DFT results

r2SCAN+rVV10 with HSE06 band edges predicts that the cubic CaF2(110)/orthorhombic Ge2ON2(110) heterojunction has a VBM of CaF2 relative to Ge2ON2 of -2.90 eV and a CBM of CaF2 relative to Ge2ON2 of 2.13 eV. r2SCAN+rVV10 predicts that Fm-3m NaCl(100) on I4/mmm Na2HgO2(001) has a work of separation (WoS) of 0.274 J/m2, a minimum interfacial distance of 2.32 Å and an interfacial dipole shift of 0.477 eV. r2SCAN+rVV10 predicts that cubic ScN(100) deposited on monoclinic Sc2Si2O7(010) has a work of separation (WoS) of 1.52 J/m2, a minimum interfacial distance of 2.13 Å and an interfacial dipole shift of 0.226 eV. r2SCAN+rVV10 gives P-3m1 SnS2(0001) on R-3m Bi2Se3(0001) a work of separation (WoS) of 0.225 J/m2, a minimum interfacial distance of 3.47 Å and an interfacial dipole shift of 0.0113 eV.